DFT results

* beta-SiC, vanadium dopant on a silicon site, 3C polytype, charge 0, spin 1/2, about D2d symmetry, nucleus: C with 4 Si at 1.89 Å, 3.61 Å from the atom with the most spin, mean of 8 alike: DD-PBE0 on HSE06 geometries A_iso(¹³C) 0.18 MHz, ¹³C anisotropic hyperfine parameter b (A∥ = a + 2b) 0.47 MHz, N↑ − N↓ in the atom's Voronoi cell 0.000 electrons
* diamond (C), O_C-Mg_C associate, charge -1, spin 1/2, about Cs symmetry, nucleus: C with 3 C at 1.48 to 1.50 Å and 1 Mg at 2.55 Å, with the most spin: PBEsol on HSE06 geometries A_iso(¹³C) 102 MHz, ¹³C anisotropic hyperfine parameter b (A∥ = a + 2b) 67.9 MHz, N↑ − N↓ in the atom's Voronoi cell 0.572 electrons
* m-HfO2, Nb_Hf-C_O associate, charge +2, spin 1/2, on the O site with 3 Hf at a mean 2.08 Å, about C1 symmetry, nucleus: C with 1 O at 1.40 Å, 1 Nb at 2.02 Å and 1 Hf at 2.30 Å, part of the defect and with the most spin: r²SCAN on HSE06 geometries (remark: in a test radical the isotropic part was over 25% off the all-electron value) A_iso(¹³C) 145 MHz, ¹³C anisotropic hyperfine parameter b (A∥ = a + 2b) 60.3 MHz
* α-Al2O3, Cu_i-C_O associate, charge 0, spin 1/2, about C1 symmetry, nucleus: C with 4 Al at 1.90 to 1.99 Å and 1 Cu at 1.91 Å, part of the defect, 1.91 Å from the atom with the most spin: PBEsol on HSE06 geometries A_iso(¹³C) 9.70 MHz, ¹³C anisotropic hyperfine parameter b (A∥ = a + 2b) 31.2 MHz, N↑ − N↓ in the atom's Voronoi cell 0.323 electrons
* ordered Hf0.5Zr0.5O2 [#7], C_O-Al_Zr associate, polar orthorhombic phase, Hf and Zr in alternate (001) planes, charge 0, spin 1/2, on the O site with 1 Hf and 2 Zr at a mean 2.11 Å, about C1 symmetry, nucleus: C with 1 O at 1.48 Å, 1 Al at 1.94 Å and 1 Hf at 2.31 Å, part of the defect and with the most spin: DD-PBE0 on HSE06 geometries A_iso(¹³C) 80.2 MHz, ¹³C anisotropic hyperfine parameter b (A∥ = a + 2b) 67.5 MHz, N↑ − N↓ in the atom's Voronoi cell 0.749 electrons